compound  system  theory  remark  result
clean, 2×1-reconstructed (001) face of silicon  band of the rock of BH2 bonded to Si (one mode per cell) at the reacting site after the step BH3(g) → BH2* + H* (at the two atoms of one dimer (bare Si and bare Si)), supercell cross-section 2.4 nm²  rev-vdW-DF2  the product may have lower forms  ν̃_harm 584 cm⁻¹
amorphous SiO₂ surface carrying 4.1 × 10¹⁴ OH/cm²  band of the antisymmetric deformation of CH3 bonded to C (mixed with the scissor of CH2 bonded to C and N; 4 modes per cell) at the reacting site after the step O-H* + O-Hf(NEtMe)3* → (O)2Hf(NEtMe)2* + HNEtMe (earlier: Hf(NEtMe)4 binds at O-H and loses NEtMe as HNEtMe), supercell cross-section 1.5 nm²  rev-vdW-DF2  such values missed their lab check in r2SCAN+rVV10; one small patch, and a learned potential made the glass; the product may have lower forms  intensity-weighted band centre (harmonic) 1441 cm⁻¹